Simulation summary

According to r2SCAN+rVV10, the band of the O-H stretch of OH bonded to Si (the higher in wavenumber of 2 such; one mode per cell) at the reacting site before the step La-O-H* + HfCl4 → La-O-HfCl3* + HCl (earlier: LaCp3 binds at O-H and loses Cp as CpH, then H2O replaces the grafted group's Cp with OH, releasing CpH (twice)) on low-cristobalite SiO2(101) (single-silanol coverage: 4.9 nm⁻²) (1.6 nm² supercell) (remark: other bonds also changed, which the equation doesn't show) has a mean length of the stretching bonds of 0.960 Å and a Cartesian force constant between the bond's two atoms (along the bond) of 50.4 eV/Å².